Crystal, Symmetry, Case, Method, Result
Mg₃Rh₂Zn₄(100) surface, "C2/m, monoclinic", 8.3 Å film, hybrid DFT (HSE06), density of states within about 0.2 eV of the Fermi energy 0.262 states/eV per atom
UBiTe, P4/nmm, -, DFT (PBEsol), density of states within about 0.2 eV of the Fermi energy 2.590 states/eV per atom; spin polarisation in the vicinity of the Fermi level 85.85 %; highest spin magnetic moment among all atomic sites 2.394 μB
AgInSn₃, "C2/m, monoclinic", -, hybrid DFT (HSE06), density of states within about 0.2 eV of the Fermi energy 0.409 states/eV per atom
CrB-type YGe(110) surface, "Cmcm, orthorhombic", 15.8 Å film, DFT (PBEsol), density of states within about 0.2 eV of the Fermi energy 0.633 states/eV per atom
Ti2Al3, -, "(100) film, about 8 Å thick ({110} on the underlying cubic axes), with Mg for the outermost Al", hybrid DFT (HSE06), density of states within about 0.2 eV of the Fermi energy 0.654 states/eV per atom
Sr₂Au(001) surface, "Pnnm, orthorhombic", 6.7 Å film, r²SCAN+SOC, density of states within about 0.2 eV of the Fermi energy 0.759 states/eV per atom
Hf₅TaC₆, -, "film with its surfaces parallel to the (010) planes, about 15 Å thick ({110} on the underlying cubic axes), with Si for the outermost C", hybrid DFT (HSE06), density of states within about 0.2 eV of the Fermi energy 0.258 states/eV per atom
Y₃C₂, -, "film with its surfaces parallel to the (112̄0) planes, about 7 Å thick", DFT (r2SCAN), density of states within about 0.2 eV of the Fermi energy 0.365 states/eV per atom